Simulation summary

## adsorbate-free Ir (111) facet, Zr atom (bonded to 3 N and 5 C) of intact adsorbed ZrCp(NMe2)3, coverage 0.98 × 10¹⁴ cm⁻²
r2SCAN+rVV10 results
remark: at best metastable, as a reacted form is lower
d(Zr–N): 2.19 Å
shortest Zr-C bond distance: 2.65 Å
maximum Zr–C bond length: 2.71 Å
vertical distance above the highest heavy atom of the adsorbate-free surface: 2.8 Å